DFT results

Q: What does rVV10 give for Ni5AlSe2 in I4/mmm?
A: The ΔH_f is -0.38 eV atom⁻¹.

Task: estimate the rev-vdW-DF2 result for In substituting for Zn in BaZn2Bi2 in P-3m1 (1 in 12).
Answer: density of electronic states g(E) within roughly 0.4 eV on either side of the Fermi level 0.190 states/eV per atom

Task: estimate the DFT (PBEsol) result for a 2D sheet of Nb2S4Se2W.
Answer: density of electronic states g(E) within roughly 0.4 eV on either side of the Fermi level 0.611 states/eV per atom

Task: estimate the DFT-LDA result for the (11-20) surface of CaLaNi4Ge2 in P-6m2 (10.2 Å film).
Answer: density of electronic states g(E) within roughly 0.2 eV on either side of the Fermi level 0.723 states/eV per atom

Q: What does MACE-MPA-0 (machine-learned potential) give for Ni2SnAs in Pmmn?
A: The volume is 15.9 Å³/atom.

Q: What does SevenNet-0 (machine-learned potential) give for a neutral Ir vacancy in IrCo2Ni3Si6 in Pmm2 (48-atom cell, from the pure elements)?
A: The formation energy is 1.28 eV.

Q: What does DFT (PBEsol) give for rhombohedral BaCuIrRh in R3m?
A: The net spin moment is 0.17 μ_B/atom.

Q: What does r2SCAN meta-GGA give for a platinum substitutional on copper (PtCu) in tetragonal AgCuSc4 in P4/mmm (1 out of 4) (remark: doubtful)?
A: The density of electronic states g(E) within roughly 0.4 eV on either side of the Fermi level is 0.820 states/eV per atom and the total spin magnetic moment of the cell is 11.54 μ_B.

Q: What does r2SCAN meta-GGA give for a molybdenum substitutional on titanium (Mo_Ti) (site 1 of 2) in tetragonal HfN4Ti2V in P4mm (1 out of 8)?
A: The density of electronic states g(E) within roughly 0.4 eV on either side of the Fermi level is 0.522 states/eV per atom.

Task: estimate the DFT-LDA result for tetragonal FeNbSi2Y2 in P-4m2.
Answer: density of electronic states g(E) within roughly 0.4 eV on either side of the Fermi level 0.974 states/eV per atom, spin polarization near the Fermi level -5.29 % and largest single-site spin moment (m_max) 1.922 μ_B

Task: estimate the DD-r2SCANH result for Cd substituting for La (site 2 of 2) in La2W2O9 in P-1 (1 in 4) (remark: doubtful).
Answer: computed widest gap in the density of states around E_F 2.931 eV

Task: estimate the EAM (force field) result for Co2Al3 in R-3m (remark: doubtful: it relaxed to a cell whose proportions differ from the given one's by over 8%).
Answer: wavenumber of the lowest-lying optical phonon at the Brillouin zone centre (negative if imaginary) 70.94 cm-1